Calculated properties

According to DFT (PBEsol), BaPbSrCaTe4 (space group P2/m) has a longitudinal speed of sound in a polycrystal of 3.373 km/s, a transverse speed of sound in a polycrystal of 1.892 km/s and an elastic Debye temperature of 189.9 K. According to hybrid DFT (HSE06), double perovskite K2LiAlH6 has a longitudinal speed of sound in a polycrystal of 6.274 km/s, a transverse speed of sound in a polycrystal of 3.910 km/s and an elastic Debye temperature of 563.4 K. According to PET-MAD-S 1.6 (machine-learned potential), WRuGe2 (space group Fm-3m) has a longitudinal speed of sound in a polycrystal of 4.802 km/s, a transverse speed of sound in a polycrystal of 2.345 km/s and an elastic Debye temperature of 322.8 K. According to hybrid DFT (HSE06), cubic beryllium cadmium selenide BeCd3Se4 (space group P-43m) has a longitudinal speed of sound in a polycrystal of 3.969 km/s, a transverse speed of sound in a polycrystal of 2.010 km/s and an elastic Debye temperature of 228.0 K. According to DFT (r2SCAN), monoclinic Co2Ni3 intermetallic (space group C2/m) has a longitudinal speed of sound in a polycrystal of 6.250 km/s, a transverse speed of sound in a polycrystal of 3.396 km/s and an elastic Debye temperature of 513.4 K. At the DFT (PBEsol) level, monoclinic Ca2LaYAg2Te6 (space group C2/m) shows a longitudinal speed of sound in a polycrystal of 3.291 km/s, a transverse speed of sound in a polycrystal of 1.776 km/s and an elastic Debye temperature of 191.4 K. At the DFT (r2SCAN) level, rhombohedral YMn3Al3GaO12 (space group R-3) (remark: not the ground state) shows a longitudinal speed of sound in a polycrystal of 8.837 km/s, a transverse speed of sound in a polycrystal of 5.093 km/s and an elastic Debye temperature of 798.1 K. At the DFT (PBEsol) level, monoclinic FePd3Ni2 intermetallic (space group P2/m) (remark: doubtful: it relaxed to a cell whose proportions differ from the given one's by over 8%) shows a longitudinal speed of sound in a polycrystal of 5.521 km/s, a transverse speed of sound in a polycrystal of 2.885 km/s and an elastic Debye temperature of 410.6 K. According to hybrid DFT (HSE06), orthorhombic aluminum indium arsenide AlIn2As3 (space group Cmc2_1) has a longitudinal speed of sound in a polycrystal of 4.640 km/s, a transverse speed of sound in a polycrystal of 2.584 km/s and an elastic Debye temperature of 287.6 K. According to SevenNet-l3i5 (machine-learned potential), monoclinic Ga8Al2N4As3P3 (space group Pm) has a longitudinal speed of sound in a polycrystal of 5.300 km/s, a transverse speed of sound in a polycrystal of 2.622 km/s and an elastic Debye temperature of 336.4 K. At the DFT (r2SCAN) level, triclinic barium iridium bismuth oxide Ba2IrBiO6 (space group P-1) (remark: doubtful) shows a longitudinal speed of sound in a polycrystal of 4.772 km/s, a transverse speed of sound in a polycrystal of 2.174 km/s and an elastic Debye temperature of 294.0 K. According to DFT (PBEsol), orthorhombic ordered Be2Hf0.75Zr0.25 (space group Fmmm) has a longitudinal speed of sound in a polycrystal of 5.991 km/s, a transverse speed of sound in a polycrystal of 3.731 km/s and an elastic Debye temperature of 521.2 K. At the DFT (PBEsol) level, BaSrZrMnO6 (space group F-43m) (remark: not the ground state) shows a longitudinal speed of sound in a polycrystal of 7.169 km/s, a transverse speed of sound in a polycrystal of 4.133 km/s and an elastic Debye temperature of 587.8 K. According to DFT (PBEsol), monoclinic GaAl4PAs4 (space group Cm) has a longitudinal speed of sound in a polycrystal of 5.856 km/s, a transverse speed of sound in a polycrystal of 3.312 km/s and an elastic Debye temperature of 389.6 K. At the DFT (PBEsol) level, monoclinic Ba2SrSTeSe (space group Pm) shows a longitudinal speed of sound in a polycrystal of 3.844 km/s, a transverse speed of sound in a polycrystal of 2.200 km/s and an elastic Debye temperature of 223.5 K. At the MACE-MPA-0 (machine-learned potential) level, InGaAl4N2P4 (space group Cm) shows a longitudinal speed of sound in a polycrystal of 6.786 km/s, a transverse speed of sound in a polycrystal of 3.590 km/s and an elastic Debye temperature of 458.0 K.